Simulation summary

With r²SCAN, we obtain for NaAgZnSnS4 in I-4 (+1% biaxial strain in the (100) plane) a cell volume per atom of 23.8 Å^3/atom.

Calculations on tetragonal Ca$_2$AuCu$_4$As$_3$ in P-4m2, No. 115 with PET-OMAD-S (machine-learned potential) (remark: without LO-TO splitting) yield a highest-frequency Γ mode without LO–TO splitting of 264 cm^-1.

Calculations on monoclinic Mo$_3$SSe$_5$ in Cm, No. 8 with GFN1-xTB (tight binding) (remark: doubtful: it relaxed to a cell whose proportions differ from the given one's by over 8%) yield a cell volume per atom of 19.7 Å^3/atom.

Calculations on tetragonal NbVRu$_4$Zn$_2$ in P4/mmm, No. 123 (+1% strain applied along the [110] axis) with r²SCAN yield an average DOS within approximately ±0.2 eV of the Fermi level of 0.575 states/eV per atom, a strain energy of 1.366 meV atom⁻¹ and a uniaxial stress σ (positive in tension) of 3.074 GPa.

Calculations on monoclinic SrHg$_2$Sn$_2$ in P2$_1$/m, No. 11 with r2SCAN+SOC yield a theoretical electronic band gap of 0.00 eV.

Calculations on rhombohedral LaNi$_2$TaO$_6$ in R3, No. 146 with HSE06 yield an elastic modulus C$_{33}$ of 195.3 GPa, an elastic modulus C$_{44}$ of 59.87 GPa, a max. atomic spin moment m$_s$ of 1.717 Bohr magnetons, an isotropic Poisson ratio (VRH) of 0.312, a longitudinal wave velocity of the polycrystalline aggregate of 5.510 km s⁻¹ and a speed of sound (shear waves, polycrystal) of 2.881 km s⁻¹.

Calculations on rhombohedral Ge$_3$Si$_3$N$_8$ in R3, No. 146 with PBEsol (remark: without LO-TO splitting) yield a highest-frequency Γ mode without LO–TO splitting of 903 cm^-1.

With HSE06, we obtain for trigonal HfSn$_2$PtS$_8$ in P3m1, No. 156 ((0001) plane strained biaxially by +1.2%) a theoretical lowest direct band-gap energy E$_{dir}$ of 2.259 eV and an optical transition energy (median) of 5.461 eV.

Calculations on trigonal FeCo$_9$Pt$_2$ in P3m1, No. 156 with r²SCAN yield a ΔE$_f$ of 0.02 eV atom⁻¹.

Calculations on SrVO3 in P21/m with AM05+U yield a theoretical electronic band gap of 1.21 eV.

With PBEsol, we obtain for hexagonal Ag$_2$Pb$_3$ in P6$_3$/mmc, No. 194 (remark: without LO-TO splitting) a highest-frequency Γ mode without LO–TO splitting of 132 cm^-1.

With PET-OMAD-S+D3(BJ) (machine-learned potential), we obtain for tetragonal TaP in I4$_1$md, No. 109 (-1% strain applied along the [001] axis) a strain energy of 0.998 meV atom⁻¹ and a uniaxial stress σ (positive in tension) of -2.144 GPa.

With r²SCAN, we obtain for orthorhombic WIrO$_4$ in Cmmm, No. 65 ((100) plane strained biaxially by -1%) a distance from tungsten to the furthest atom in its first coordination sphere of 1.998 angstrom and a strain along the (100) plane normal of 0.532 %.

With HSE06, we obtain for Ca4Sn2S3O5 in Pm (+1% biaxial strain in the (001) plane, other dimensions held) a theoretical lowest direct band-gap energy E$_{dir}$ of 1.858 eV, a strain energy of 2.010 meV atom⁻¹ and an average in-plane stress (tensile positive) of 1.888 GPa.

With MACE-MPA-0 (machine-learned potential), we obtain for orthorhombic Sr$_4$InSi$_3$ in Pmm2, No. 25 a cell volume per atom of 29.8 Å^3/atom.

Calculations on tetragonal MnPd$_5$Si in P4/mmm, No. 123 with MACE-MPA-0 (machine-learned potential) yield a cell volume per atom of 15.4 Å^3/atom.

With PBEsol, we obtain for rhombohedral BaNiCu$_2$ in R-3m, No. 166 a softest optical mode frequency at q = 0 (negative if unstable) of 49.12 cm^-1.

With r²SCAN, we obtain for tetragonal Mn$_4$CoPtNi$_4$ in P4/m, No. 83 ((001) plane strained biaxially by +2%) (remark: not the ground state) an average DOS within approximately ±0.2 eV of the Fermi level of 0.440 states/eV per atom, a spin polarization near E$_F$ of -21.50 % and a max. atomic spin moment m$_s$ of 3.688 Bohr magnetons.

Calculations on LuAgSe2 in P-421m with PBEsol yield a bulk modulus K of 62 GPa.

Calculations on tetragonal Ca$_4$Cu$_8$SiGeAs$_6$ in I-42m, No. 121 with r²SCAN yield a ΔE$_f$ of -0.56 eV atom⁻¹.

Calculations on rhombohedral Ti$_3$NiTe$_6$ in R-3, No. 148 with PET-OMat-S (machine-learned potential) yield a softest optical mode frequency at q = 0 (negative if unstable) of 73.44 cm^-1.

Calculations on tetragonal Hf$_4$Pt$_4$TlInSb$_2$ in I-4, No. 82 with HSE06 yield a strong-absorption onset (α = 10 μm⁻¹) of 2.159 eV, a power reflection coefficient at 589 nm of 42.49 %, a n(589 nm) of 4.712, a k (589 nm) of 0.382, a n(193 nm) of 2.199 and a k (193 nm) of 1.960.

With DD-PBE0+SOC, we obtain for orthorhombic C$_2$H$_6$IP in Pbca, No. 61 a theoretical lowest direct band-gap energy E$_{dir}$ of 5.269 eV.

Calculations on tetragonal CrNi$_2$Al$_3$ in P4/mmm, No. 123 (under biaxial strain of +2% in the (001) plane, other dimensions fixed) with PBEsol (remark: not the ground state) yield a magnetization M of 0.00 μ_B/atom.

Calculations on TaAlCo3Ni in R3m with SOGGA yield an average DOS within approximately ±0.2 eV of the Fermi level of 1.196 states/eV per atom, a spin polarization near E$_F$ of -26.43 % and a max. atomic spin moment m$_s$ of 0.507 Bohr magnetons.

Calculations on BaMgAsF in P4/nmm with PBEsol yield a cell volume per atom of 22.5 Å^3/atom.

With r2SCAN+rVV10, we obtain for monoclinic C$_2$N$_4$O$_4$S$_3$ in C2/c, No. 15 (at 3 gigapascals) an average electron effective mass of 2.41 mₑ.

With GW (G₀W₀@r2SCAN), we obtain for KZnInCl6 in P312 a theoretical lowest direct band-gap energy E$_{dir}$ of 6.518 eV.

Calculations on hexagonal PdSe in P6$_3$/mmc, No. 194 with LDA yield a ΔE$_f$ of -0.30 eV atom⁻¹.

With r²SCAN, we obtain for trigonal W$_3$CrMn$_8$ in P3m1, No. 156 an average DOS within approximately ±0.4 eV of the Fermi level of 1.263 states/eV per atom.

With vdW-DF-cx, we obtain for tetragonal Sr$_5$CaLi$_4$ in P4/mmm, No. 123 a theoretical electronic band gap of 0.00 eV.

With r²SCAN, we obtain for tetragonal V$_7$Ir in I4/mmm, No. 139 a ΔE$_f$ of -0.31 eV atom⁻¹.